First-principles data

| Crystal | Space group | Method | G_Hill [GPa] | E_VRH [GPa] | Frequency of the highest optical mode at Γ in the computed cell [1/cm] | Mixing enthalpy with respect to I41/a LiYF4 and I41/a LiLuF4 [meV atom⁻¹] | Poisson's ratio from the Hill-averaged bulk and shear moduli | Speed of sound (longitudinal, polycrystalline) [km/s] |
|---|---|---|---|---|---|---|---|---|
| F8Li2LuY | No. 82 | PET-MAD-S 1.6+D3(BJ) (machine-learned potential) | 35.09 | 92.99 | 492.7 | 0.560 | 0.325 | 5.123 |